Simulation summary

Formula	Symmetry	Functional	Magnetic moment [Bohr magnetons per atom]
Ca8La8Co7MnNb8O48	P1	r2SCAN+U	0.03